Formula & Space group & Case & Method & Remark & Result \\
\hline
bare, unpassivated (110) NiAl & - & surface Ni atom (bonded to 6 Al and 4 Ni, and to Si of the adsorbate; 0.2 Å below the adsorbate-free surface's top heavy atom) beside intact adsorbed SiF4, adsorbed at a surface density of 1.08 × 10¹⁴ per cm² & PBEsol ΔSCF on r2SCAN+rVV10 geometries & its lab check passed, but had no case like this; partly dissociated, with a bond stretched by over 18% & Fermi-referenced Ni 2p3/2 XPS binding energy calibrated to a single measured peak 853.29 eV; ΔBE(Ni 2p3/2) vs. the substrate peak 0.42 eV \\
rearranged configuration of the OH-covered amorphous InGaZnO$_4$ surface after exchange of 6.9 OH groups per nm² for Cl & - & reaction OH(surface) + 1/2 Cl2(g) → Cl(surface) + 1/2 O2(g) + 1/2 H2(g), lateral cell area of 1.16 nm² & HSE06//r2SCAN+rVV10 & not checked against measurements; a rebuilt layer, which a real surface needn't reach; one patch of a glass that a learned potential made & mean energy of reaction for building up this coverage from zero 1.27 eV \\
monoclinic (P21/c) HfO2 & - & clamped to the polar phase's (111) plane at -2% biaxial strain, in its own lowest orientation & DFT-LDA & not checked against measurements; the monoclinic phase is strongly distorted & relative energy with respect to the ferroelectric Pca2_1 film 20.7 meV per formula unit \\
the reaction Ru(CH2CHCH2)2(cod)* + O* → Ru(cyclo[CCH2CH2CHCHCH2CH2CH])(CH2CHCH2)2* + OH* on Ru(0001) & - & cod: 1,5-cyclooctadiene & rev-vdW-DF2 & this method puts whole depositions too far uphill & reaction energy for separately adsorbed reactants and products -1.67 eV \\
monoclinic ZrO$_2$ & - & F replacing O (FO), charge 0, spin 1/2, on the O site with 3 Zr at a mean 2.09 Å, about C1 symmetry, nucleus: Zr with 6 O at 2.09 to 2.29 Å and 1 F at 2.22 Å, with the most spin & DD-PBE0 on HSE06 geometries & hardly checked against measurements for such a metal; much of the isotropic part may be the PAW potential's error; the isotropic part is numerically unsure by about 3 MHz; the orbital term is left out, and may be large; the isotropic part lacks core polarization & isotropic hyperfine parameter a for zirconium-91 62.6 MHz \\
SiO$_2$(101) surface (α-cristobalite) bearing 4.9 OH/nm² as single silanols & - & reaction O-SiMe2(NMe2)* + OH → O-SiMe2(NMeCH2)* + H2O (hydrogen abstraction by a radical; following O-H* + SiMe2(NMe2)2 → O-SiMe2(NMe2)* + HNMe2; the grafted Si is bonded to one O of the surface), 1.63 nm² slab cell & ωB97M-V//r2SCAN+rVV10 with a CCSD(T) cluster correction & not checked against measurements & ΔE$_{rxn}$ from the separated reactants to the separated products -1.02 eV; reaction energy from separated reactants to adsorbed products, before desorption -1.23 eV; energy needed to release the adsorbed product into the gas phase 0.21 eV \\
InP & F-43m & in shear on (111) along [1-10], other stresses relaxed & r2SCAN meta-GGA & - & linear-elastic shear modulus 26.8 GPa \\
gas-phase dissociative ionization e⁻ + MoO2Cl(NEtMe) → MoOCl(NEtMe) + O⁺ + 2 e⁻ & - & - & r2SCAN-D4//ωB97X-D3(BJ) & not checked against measurements; a ground state's spin is unsure & 0 K thermochemical threshold energy 20.49 eV \\
rutile SnO$_2$ & - & B in an interstitial position (B$_{\mathrm{i}}$), in the lowest-energy configuration along its migration path & DFT (PBEsol) & not checked against measurements & defect relaxation volume in charge state +3 at E$_F$ = E$_{VBM}$ 3.6 Å³; defect relaxation volume in charge state +3 at E$_F$ = E$_{CBM}$ 29.4 Å³ \\
Si–Si bond-breaking reaction between liquid water and an edge SiF$_2$-Si unit of the H-saturated Si10 cage representing a silicon (100) facet & - & microsolvated by 3 additional waters, in pure water, associative channel & ωB97M-V/SMD//B3LYP-D4 & this method missed its lab check & gas-phase ΔE$_{el}$ part of the activation Gibbs energy at 25 °C 74.3 kJ mol⁻¹; implicit solvation term in ΔG‡ (25 °C) -67.7 kJ mol⁻¹; contribution of the zero-point energy change to the free energy of activation at 25 °C 2.6 kJ mol⁻¹; thermal enthalpy contribution to the Gibbs free energy of activation at 25 °C 0.1 kJ mol⁻¹; -TΔS term in the Gibbs free energy barrier at 25 °C 44.2 kJ mol⁻¹ \\
gas-phase dissociation AsH2(vinyl) → AsH(vinyl) + H & - & - & PBE0-D3(BJ)//ωB97X-D3(BJ) & not checked against measurements & BDE at 0 K 2.84 eV \\
gaseous RuF3⁺ & - & triplet, cation of: ruthenium trifluoride & B2GP-PLYP-D3(BJ)//ωB97X-D3(BJ) & the singlet is spin-contaminated, so the true gap is probably about twice this; a ground state's spin is unsure & electronic energy of the singlet state with respect to the triplet state 0.36 eV \\